When the (10-10) surface of CoSe [P63/mmc] (9.2 Å film) is calculated with PBEsol, the density of states N(E) averaged over approximately E_F ± 0.2 eV is 0.925 states/eV per atom. When tetragonal PtNiGeSi(110) [P4mm] (9.5 Å film) is calculated with revPBE, the density of states N(E) averaged over approximately E_F ± 0.2 eV is 0.260 states/eV per atom. When orthorhombic Ta2W(100) [Fmmm] (4.8 Å film) is calculated with PBEsol, the density of states N(E) averaged over approximately E_F ± 0.2 eV is 0.844 states/eV per atom. When rhombohedral CoFe(11-20) [R-3m] (8.7 Å film) is calculated with PBEsol (remark: doubtful), the density of states N(E) averaged over approximately E_F ± 0.2 eV is 1.178 states/eV per atom. When the (10-10) surface of HfN [P63/mmc] (8.2 Å film) is calculated with PBE, the density of states N(E) averaged over approximately E_F ± 0.2 eV is 0.353 states/eV per atom. We ran LDA on InBP2 [P3m1] and found that its density of states N(E) averaged over approximately E_F ± 0.2 eV is 0.107 states/eV per atom. When a two-dimensional structure of Sn3Ge3H2 is calculated with PBE, the density of states N(E) averaged over approximately E_F ± 0.2 eV is 0.035 states/eV per atom. We ran PW91 on hexagonal RbC8 [P6/mmm] and found that its density of states N(E) averaged over approximately E_F ± 0.2 eV is 0.224 states/eV per atom. When monoclinic Zr2Ti2NbN5(100) [C2/m] (13.4 Å film) is calculated with r2SCAN, the density of states N(E) averaged over approximately E_F ± 0.2 eV is 0.427 states/eV per atom. We ran PW91 on monoclinic La2CoRuO6(010) [P21/c] (8.6 Å film) and found that its density of states N(E) averaged over approximately E_F ± 0.2 eV is 0.573 states/eV per atom, its spin polarization P close to the Fermi level is -94.58 % and its largest local magnetic moment (spin contribution) is 2.518 Bohr magnetons. When orthorhombic TiTaSi4(110) [F222] (8.3 Å film) is calculated with PBEsol, the density of states N(E) averaged over approximately E_F ± 0.2 eV is 0.574 states/eV per atom. When the (100) surface of white tin (Sn) (11.7 Å film) is calculated with optB86b-vdW, the density of states N(E) averaged over approximately E_F ± 0.2 eV is 0.516 states/eV per atom. We ran PBEsol on wilkmanite (Ni3Se4) and found that its density of states N(E) averaged over approximately E_F ± 0.2 eV is 0.585 states/eV per atom. When orthorhombic TaW3 [Cmmm] is calculated with vdW-DF-C09, the density of states N(E) averaged over approximately E_F ± 0.2 eV is 0.370 states/eV per atom and the average v_F is 7.613 10⁵ m/s. We ran PBEsol on a (001) film of TaC (about 11 Å thick, with V for the outermost Ta) and found that its density of states N(E) averaged over approximately E_F ± 0.2 eV is 0.444 states/eV per atom. When cubic Li2AuGa(110) [F-43m] (6.5 Å film) is calculated with r2SCAN, the density of states N(E) averaged over approximately E_F ± 0.2 eV is 0.392 states/eV per atom.